Na4Br3Cl (Pm-3m, cubic), +1% isotropic strain within the (001) plane; r2SCAN; volume: 25.5 A^3/atom